Calculated properties

gaseous SnH2(OH)2, name: dihydridodihydroxotin by ωB97X-D3(BJ) => Sn-H distance (center to ligand) 1.694 Å, Sn-O distance (center to ligand) 1.961 Å, H-Sn-H angle 119 degrees, smallest H-Sn-O angle 104 degrees, largest H-Sn-O angle 112 degrees, O-Sn-O angle 107 degrees
gaseous SnH3I, name: trihydridoiodotin by ωB97X-D3(BJ) => Sn-H distance (center to ligand) 1.695 Å, Sn-I distance 2.643 Å, H-Sn-H angle 111 degrees, smallest H-Sn-I angle 107 degrees, largest H-Sn-I angle 108 degrees
gaseous SnH3Ph by PBE0-D3(BJ) => Sn-H distance (centre to ligand) 1.710 Å, Sn-C distance (centre to ligand) 2.133 Å, intrinsic atomic orbital charge on the central Sn 0.69 e, Bader charge on the central Sn 1.45 e
gaseous SnH2(PH3) by PBE0-D3(BJ) => Sn-H distance (centre to ligand) 1.778 Å, Sn-P distance (centre to ligand) 2.672 Å, intrinsic atomic orbital charge on the central Sn 0.04 e, Bader charge on the central Sn 0.72 e
gaseous SnH3Et, name: ethyltrihydridotin by ωB97X-D3(BJ) => Sn-H distance (center to ligand) 1.706 Å, Sn-C distance (center to ligand) 2.138 Å, smallest C-Sn-H angle 109 degrees, largest C-Sn-H angle 111 degrees, H-Sn-H angle 109 degrees